Simulation summary

r2SCAN+rVV10 gives Al4Se7Sn (space group No. 31) an effective hole mass parallel to a of 1.8 m0, an effective mass of holes in the c direction of 1.9 m0 and a b-axis hole mass m_h,b of 9.0 m0. r2SCAN+rVV10 gives CuI6U (space group No. 5) a hole effective mass at 12° from the normal to the ab plane of 3.6 m0, a b-axis hole mass m_h,b of 7.6 m0 and a hole band mass in a direction inclined at 12° to [100] of 15 m0. r2SCAN+rVV10 gives Rb3S8SnY3 (space group No. 166) a hole effective mass in the ab plane of 0.71 m0 and an effective mass of holes in the c direction of 7.3 m0. r2SCAN predicts that AlGaMgO4 (space group No. 91) has a hole effective mass in the ab plane of 1.9 m0 and an effective mass of holes in the c direction of 15 m0.